First-principles data

| Formula | Theory | Remark | Reaction energy with each species adsorbed separately [eV] |
|---|---|---|---|
| the reaction MoCl2* → MoCl* + Cl* on Mo/N-terminated β-Mo2N(001) | optB88-vdW//rev-vdW-DF2 | this method puts whole depositions too far uphill | 0.35 |